First-principles data

1. amorphous indium-gallium oxide (1:5 In:Ga), Ga atom (bonded to 4 O; 3.83 Å from the defect) at an O vacancy holding one H (charge +1; as H on metal; the missing O was bonded to 3 Ga; nearest metals Ga at 2.0 Å, Ga at 2.1 Å, Ga at 2.2 Å, In at 3.5 Å and In at 3.7 Å): HSE06 on r2SCAN geometries (remark: such values missed their lab check; a learned potential made the glass; the sign means little, as η is near 1) ⁷¹Ga quadrupolar coupling constant C_Q 16.1 MHz